a-Si3N4 with an areal density of 4.3 per nm² for NH2 and 4.3 per nm² for NH, reaction [C2H2N3]* + Ru(tmm)(CO)3 → [C2H2N3]Ru(tmm)(CO)2* + CO (Ru(tmm)(CO)3 = tricarbonyl(trimethylenemethane)ruthenium) at a full inhibitor layer of 1,2,4-triazole (bound by triazole + NH2* → C2H2N3* + NH3; 3.4 per nm²), less one molecule per cell,, 1.16 nm² cell, gas at 10 Pa by transition-state theory on HSE06-D3(BJ)//r2SCAN+rVV10 (remark: not checked against measurements; its edge-sharing tetrahedra may be unusually reactive; one patch of a glass that a learned potential made; the separated products may be too high; the slab has a lower form; with estimated vibrations) -> log10 of the rate constant of desorption of the gaseous product in s⁻¹ (250 °C) 12.9
H-capped silicon (100)-(2×1) surface, one H on each atom of the dimers, reaction Si-H* + HfCp2Cl2 → Si-Cl* + HfH(C5H5)2Cl (HfCp2Cl2 = dichlorobis(cyclopentadienyl)hafnium), 1.18 nm² cell, gas at 10 Pa by transition-state theory on HSE06-D3(BJ)//r2SCAN+rVV10 (remark: not checked against measurements) -> log10 of the rate constant of desorption of the gaseous product in s⁻¹ (250 °C) 12.8
amorphous Al2O3 with 7.2 OH/nm², reaction O-H* + MoO2Cl2 → O-MoO2Cl* + HCl at a full inhibitor layer of hexamethyldisilazane (bound by SiMe3(NHSiMe3) + H* → SiC3H9* + SiC3H11N; 2.7 per nm²), less one molecule per cell,, 1.11 nm² cell, gas at 10 Pa by transition-state theory on r2SCAN+rVV10 (remark: not checked against measurements; one patch of a glass that a learned potential made; the slab has a lower form; with estimated vibrations) -> log10 of the rate constant of desorption of the gaseous product in s⁻¹ (400 °C) 12.8, log10 of the reaction probability per collision (400 °C) -4.2
amorphous SiO2 with a methylated surface, used as a model of SiOCH, having 2.8 Si-CH3 and 1.4 OH per square nanometer, reaction O-H* + AsH3 → O-AsH2* + H2, 1.45 nm² cell, gas at 10 Pa by transition-state theory on rev-vdW-DF2//r2SCAN+rVV10 (remark: not checked against measurements; one patch of a glass that a learned potential made; the slab may have a lower form) -> log10 of the rate constant of desorption of the gaseous product in s⁻¹ (250 °C) 12.5
amorphous TiO2 with 4.1 OH/nm², reaction [C5H7O2]* + Ru(tmm)(CO)3 → [C5H7O2]Ru(tmm)(CO)2* + CO (Ru(tmm)(CO)3 = tricarbonyl(trimethylenemethane)ruthenium) at a full inhibitor layer of acetylacetone (enol) (bound by Hacac + OH* → C5H7O2* + H2O; 2.0 per nm²), 1.46 nm² cell, gas at 10 Pa by transition-state theory on r2SCAN+rVV10 (remark: not checked against measurements; one patch of a glass that a learned potential made; with estimated vibrations) -> log10 of the rate constant of desorption of the gaseous product in s⁻¹ (250 °C) 10.7, log10 of the reaction probability per collision (250 °C) -15.8
bare Ru(0001), reaction [C5H6O2]H* + Ta(NMe2)5 → [C5H6O2]Ta(NMe2)4* + HNMe2 (Ta(NMe2)5 = pentakis(dimethylamido)tantalum) at a full inhibitor layer of acetylacetone (enol) (bound by Hacac → C5H7O2* + ½ H2; 2.5 per nm²), less one molecule per cell,, 1.57 nm² cell, gas at 10 Pa by transition-state theory on r2SCAN+rVV10 (remark: not checked against measurements; with estimated vibrations) -> log10 of the rate constant of desorption of the gaseous product in s⁻¹ (250 °C) 8.2, log10 of the reaction probability per collision (250 °C) -4.0
Cu2O(100) with 5.6 bridging OH per nm² (a model of copper's native oxide), carrying the product of Ru(EtCp)2 → C14H17Ru* + H* (by C-H scission, and then H2O leaves to the gas, taking the surface's OH with it), reaction Ru(EtCp)(C7H8)* + H2 → RuH(C7H8)* + EtCpH, 1.43 nm² cell, gas at 10 Pa by transition-state theory on r2SCAN+rVV10 (remark: not checked against measurements; the precursor's own reaction is doubtful; the reference surface relaxed to a lower form; the surface rearranged as it relaxed) -> log10 of the rate constant of desorption of the gaseous product in s⁻¹ (250 °C) 11.2, log10 of the reaction probability per collision (250 °C) -20.8
amorphous WO3 surface bearing 4.1 OH groups per square nanometer, a model of the native oxide on W metal, reaction C3H9Si* + H2 → C3H10Si + H* at a full inhibitor layer of (dimethylamino)trimethylsilane (bound by SiMe3(NMe2) + H* → SiC3H9* + C2H7N; 2.7 per nm²), 1.46 nm² cell, gas at 10 Pa by transition-state theory on ωB97M-V//r2SCAN+rVV10 (remark: r2SCAN+rVV10 missed its lab check on layers' densities and losses; one patch of a glass that a learned potential made) -> log10 of the rate constant of desorption of the gaseous product in s⁻¹ (250 °C) 12.7
amorphous Ta2O5 with 4.7 OH per nm², reaction C5H7O2* + H2 → Hacac + H* at a full inhibitor layer of acetylacetone (enol) (bound by Hacac + OH* → C5H7O2* + H2O; 3.1 per nm²), 1.27 nm² cell, gas at 10 Pa by transition-state theory on r2SCAN+rVV10 (remark: this method missed its lab check on layers' densities and losses; one patch of a glass that a learned potential made; the slab has a lower form) -> log10 of the rate constant of desorption of the gaseous product in s⁻¹ (250 °C) 8.5, log10 of the reaction probability per collision (250 °C) -17.5
amorphous HfO2 with 6.7 OH/nm², reaction C4H9S* + H* → BuSH at a full inhibitor layer of butanethiol (bound by BuSH + OH* → C4H9S* + H2O; 3.3 per nm²), 1.19 nm² cell by transition-state theory on r2SCAN+rVV10 (remark: this method missed its lab check on layers' densities and losses; one patch of a glass that a learned potential made) -> log10 of the rate constant of desorption of the gaseous product in s⁻¹ (250 °C) 5.1
H-capped germanium (100)-(2×1) surface, one H on each atom of the dimers, reaction Ge-H* + GeCl4 → Ge-Cl* + GeHCl3, 1.28 nm² cell, gas at 10 Pa by transition-state theory on HSE06-D3(BJ)//r2SCAN+rVV10 (remark: not checked against measurements; with estimated vibrations) -> log10 of the rate constant of desorption of the gaseous product in s⁻¹ (250 °C) 12.8